rupture of the Si–O linkage of SiF₃-OSi(OH)₃ (a molecular model of SiO₂) in water on attack by HO₂⁻ (whose O–O linkage stays intact) (explicit solvation by 3 further H2O, 1 mol dm⁻³ etchant, by an associative mechanism) was studied in PBE0-D3(BJ)/SMD//B3LYP-D4 (remark: this method missed its lab check), where its complexation free energy at 25 °C (reactant complex minus separated reactants) equals -18.5 kJ/mol, its ΔG_TS1 relative to the sum of the isolated reactants (Si–O bond making, T = 25 °C) equals -13.7 kJ/mol, its G_rel of the 1st intermediate (adduct, T = 25 °C, referenced to separated reactants) equals -18.8 kJ/mol, its second-intermediate free energy referenced to the free reactants (adduct, 25 °C) equals -64.4 kJ/mol, its ΔG(TS3, Si–O formation) vs. separated reactants at 25 °C equals -35.1 kJ/mol and its relative Gibbs energy of intermediate 3 (adduct, 25 °C, separated reactants = 0) equals -43.0 kJ/mol.
Within HSE06 on r2SCAN geometries, an H atom (of a hydroxyl; nearest O at 0.970 and 2.53 Å; its O has Ga at 1.97 Å (which has 5 O), Ga at 1.99 Å (6 O)) at interstitial H (charge +1; as a hydroxyl; nearest metals Ga at 2.5 Å, Ga at 2.5 Å, Ga at 2.7 Å, Ga at 3.3 Å and Ga at 3.5 Å) in a-InGaO (In:Ga = 1:2) (remark: such values missed their lab check, which had only other elements; a learned potential made the glass) is found to have a nuclear quadrupole coupling constant C_Q of ²H of 0.289 MHz and an EFG tensor asymmetry of 0.02.